Within r²SCAN, Li15Ca5LaF28 (P4mm) is found to have a mean atomic volume of 10.3 Å³/atom.